Computed values

- a free-standing (011) film of 8 cation layers cut from polar orthorhombic (Pca21) Hf0.5Zr0.5O2, polar axis c, Hf and Zr in alternate planes, with 4 H2O taken up on each face and 1 × (H⁺ taken off on the positive face and H⁺ added on the negative face) per 37 Å² cell: LDA on r²SCAN+rVV10 geometries (remark: not checked against measurements) surface energy (mean of both faces, relative to the crystal and free H2O at 0 K) -0.99 J/m², energy relative to the bulk monoclinic (P21/c) phase and free H2O at 0 K -247.2 meV per cation, energy of the crystal that it was cut from relative to the bulk monoclinic (P21/c) phase 43.3 meV per cation
- a free-standing (011) film of 8 cation layers cut from antipolar orthorhombic (Pbca) ZrO2, indexed on a 10.1 × 5.3 × 5.1 Å cell, bare: r²SCAN+rVV10 (remark: not checked against measurements) surface energy (mean of both faces) 1.95 J/m², energy relative to the bulk monoclinic (P21/c) phase 581.9 meV per cation, energy of the crystal that it was cut from relative to the bulk monoclinic (P21/c) phase 21.0 meV per cation, magnitude of the difference between its faces' vacuum levels 0.01 eV
- unsupported (111) nanosheet comprising 5 cationic layers of orthorhombic Pca21-HfO2, c as the polar axis, 1×2 slab, 1 O²⁻ removed from the negative side and placed on the positive side in each 90 Å² cell: r²SCAN+rVV10 (remark: not checked against measurements) surface energy (mean of both faces) 1.69 J/m², energy relative to the bulk monoclinic (P21/c) phase 519.7 meV per cation, energy of the crystal that it was cut from relative to the bulk monoclinic (P21/c) phase 44.8 meV per cation, energy change from the bare film (per pair of charges put on the faces, negative if favorable) -0.776 eV, vacuum level at the polarization's positive face minus that at its negative face 0.25 eV, change in ionisation energy from the bare film (from the bulk band edge, mean of both faces) -0.08 eV